{"compound": "scheelite-type LuVO4", "system": "(101)-oriented surface, film 13.5 angstroms in thickness", "method": "HSE12s", "E_vac − E_VBM [eV]": 7.36}